First-principles data

- RuP (Pnma), at 12 GPa: r²SCAN cell volume per atom 13 A^3/atom